According to DFT (r2SCAN), TiVSe3 (R-3) has a nearest-neighbour Ti–Se distance of 2.53 Å and a nearest-neighbour V–Se distance of 2.58 Å.

According to DFT (r2SCAN), ZnZr2Se4 (Fd-3m) has a nearest-neighbour Zn–Se distance of 2.42 Å and a nearest-neighbour Zr–Se distance of 2.72 Å.

According to DFT (r2SCAN), RhBa4As (P21/c, No. 14) has a nearest-neighbour Ba–Rh distance of 3.05 Å and a nearest-neighbour Ba–As distance of 3.23 Å.

At the r2SCAN+rVV10 level, Ba2RhPtN (P4/mmm) shows a nearest-neighbour Rh–N distance of 1.87 Å, a nearest-neighbour Ba–N distance of 2.82 Å and a nearest-neighbour Ba–Pt distance of 3.39 Å.

According to r2SCAN+rVV10, TlGdI4 (P-1) has a nearest-neighbour Gd–I distance of 3.03 Å and a nearest-neighbour Tl–I distance of 3.41 Å.

At the DFT (r2SCAN) level, ZnAgF5 (P21/c, No. 14) shows a nearest-neighbour Zn–F distance of 1.88 Å and a nearest-neighbour Ag–F distance of 1.93 Å.

According to r2SCAN+rVV10, UCaTl2Se4 (P2/m, No. 10) has a nearest-neighbour U–Se distance of 2.79 Å, a nearest-neighbour Ca–Se distance of 2.94 Å and a nearest-neighbour Tl–Se distance of 3.24 Å.

At the r2SCAN+rVV10 level, SnCaSe2 (P4/mmm, No. 123) shows a nearest-neighbour Ca–Se distance of 2.98 Å and a nearest-neighbour Sn–Se distance of 2.98 Å.

At the DFT (r2SCAN) level, Au3Cs5F (I4/mcm, No. 140) shows a nearest-neighbour Cs–F distance of 2.79 Å, a dNN(Au–Au) of 2.89 Å and a nearest-neighbour Cs–Au distance of 3.68 Å.

At the DFT (r2SCAN) level, Sn2Pt3 (Cmcm, No. 63) shows a nearest-neighbour Pt–Sn distance of 2.67 Å.

According to r2SCAN+rVV10, BaSnS2 (Pm) has a nearest-neighbour Sn–S distance of 2.47 Å and a nearest-neighbour Ba–S distance of 3.13 Å.

At the DFT (r2SCAN) level, In5Pd2Y4 (P2/m, No. 10) shows a dNN(Pd–Pd) of 2.81 Å, a nearest-neighbour Pd–In distance of 2.88 Å, a nearest-neighbour Y–Pd distance of 2.88 Å and a dNN(In–In) of 2.99 Å.